First-principles data

amorphous SiO2 with a surface OH density of 4.1 nm⁻², etch step (*O)3SiF + HBr(g) → (*O)2SiBrF + *OH (HBr breaking the Si-O back bond), fourfold-coordinated Si, initially 1.56 Å from F and 1.61/1.62/1.63 Å from its O neighbors, 1.63 Å bond dissociates, 1.45 nm² simulation cell / HSE06-D3(BJ)//r2SCAN+rVV10 with a ωB97M-V cluster correction (remark: r2SCAN+rVV10 missed its lab check on barriers; one patch of a glass that a learned potential made; one site of one small amorphous model; the surface is metastable, as it has a lower form) / energy barrier from the adsorbed reactants to the transition state 1.33 eV / saddle-point energy relative to the separated-reactant asymptote 0.77 eV / backward activation energy E_a,b 1.60 eV
Si(110) surface with each topmost Si atom bonded to one H atom, etch step (*Si)(*SiH)2SiH + CF2(g) → (*Si)(*SiH)SiH-CF2-*SiH (CF2 inserting into the Si-Si chain bond), 1.25 nm² slab model / HSE06-D3(BJ)//r2SCAN+rVV10 (remark: r2SCAN+rVV10 missed its lab check on barriers) / energy barrier from the adsorbed reactants to the transition state 0.51 eV / saddle-point energy relative to the separated-reactant asymptote 0.38 eV / backward activation energy E_a,b 1.88 eV / overall energy barrier (largest rise from any state to a later one) 0.51 eV
amorphous Si3N4 with 4.3 F and 4.3 NH per nm², reaction F* + aniline → NHPh* + HF, 1.16 nm² cell / ωB97M-V//r2SCAN+rVV10 (remark: r2SCAN+rVV10 missed its lab check on barriers; its edge-sharing tetrahedra may be unusually reactive; one patch of a glass that a learned potential made; the slab has a lower form) / E_a from the adsorbed state 1.54 eV / ΔE‡ relative to the separated reactants 0.57 eV
bare amorphous HfO2 surface, etch step *OH + *OH → *O + H2O(g) (H2O forming from OH and a neighbouring OH; once the site has reacted with 2 HCl), A = 1.19 nm² per surface cell / ωB97M-V//r2SCAN+rVV10 (remark: not checked against measurements; one patch of a glass that a learned potential made; the initial surface may have a lower form) / activation energy 1.26 eV / backward barrier from the adsorbed product state 0.34 eV